{"formula": "orthorhombic BaAg2SiSe2S2", "sg": "Fmm2", "xc": "DFT-HSE06", "V/N [A^3/atom]": 25}
{"formula": "tetragonal Hf2Co", "sg": "I4/mcm", "xc": "DFT-r2SCAN", "remark": "doubtful", "V/N [A^3/atom]": 18}
{"formula": "orthorhombic Ag2In", "sg": "Cmcm", "case": "-1.5% biaxial strain in the (001) plane", "xc": "SevenNet-0 (machine-learned potential)", "strain energy Es [meV/atom]": 1.620, "⟨σ∥⟩ (tension positive) [GPa]": -0.890}
{"formula": "LiGaGe-type LiZnSb", "xc": "r2SCAN0", "theoretical bandgap energy [eV]": 1.8}
{"formula": "stannite Ag2ZnSiS4", "xc": "DFT-PBEsol", "electron effective mass m* [m_0]": 0.19}
{"formula": "BAl4As4Sb", "sg": "Imm2", "xc": "DFT-PBEsol", "polycrystalline shear wave velocity [km s⁻¹]": 3.127, "Debye temperature derived from elastic moduli [K]": 369.3}
{"formula": "AlGaSb2O8", "sg": "P2", "case": "+1% biaxial strain in the (001) plane, other dimensions held", "xc": "DFT-HSE06", "theoretical smallest valence-to-conduction band gap at the same k-point [eV]": 3.514}
{"formula": "rhombohedral Hf3NbN3", "sg": "R3m", "xc": "SevenNet-0 (machine-learned potential)", "elastic constant C44 [GPa]": 54.03, "Poisson's ratio from the Hill-averaged bulk and shear moduli": 0.381, "polycrystalline P-wave velocity [km s⁻¹]": 4.745, "polycrystalline shear wave velocity [km s⁻¹]": 2.080, "Debye temperature derived from elastic moduli [K]": 295.8}